DFT results

According to AM05, tetragonal Al6 Ni2 Pt1 Rh3 in P4mm (-1.5% biaxial strain in the (001) plane) has a near-Fermi-level density of states (DOS, window half-width ≈ 0.4 eV) of 0.369 states/eV per atom, an elastic strain energy of 2.068 meV/atom and a ⟨σ$_{∥}$⟩ (tension positive) of -1.882 GPa.